First-principles data

When K3AuS (space group Pm-3m) is calculated with r²SCAN, the crystal density is 2.71 g/cc, the ΔE vs. competing phases is 168 meV per atom and the E_coh is 2.51 eV atom⁻¹.
We ran r²SCAN on LiTiNi2 (space group Fm-3m) and found that its crystal density is 5.96 g/cc, its ΔE vs. competing phases is 160 meV per atom, its E_coh is 4.06 eV atom⁻¹ and its density of states at the Fermi level is 0.75 per eV per atom.
We ran r²SCAN+rVV10 on tetragonal Ga2GeTe (space group I-42d, #122) and found that its crystal density is 5.38 g/cc, its ΔE vs. competing phases is -16 meV per atom and its E_coh is 3.37 eV atom⁻¹.
When tetragonal LaHTe (space group P4/nmm, #129) is calculated with r²SCAN+rVV10, the crystal density is 6.59 g/cc, the ΔE vs. competing phases is 81 meV per atom and the E_coh is 4.45 eV atom⁻¹.